Computed values

Compound & Functional & Maximum acousto-optic figure of merit M$_2$ for longitudinal waves [10⁻¹⁵ s³/kg] & Highest value of the Brillouin figure n⁷p²/(ρv) [10⁻⁹ m² s/kg] & Pressure coefficient of the mean refractive index [10⁻³ per GPa] & Maximum stress-optic coefficient [per TPa] \\
\hline
double perovskite K$_2$LiInF$_6$ & r²SCAN & 0.80 & 26.5 & 4.80 & 1.89 \\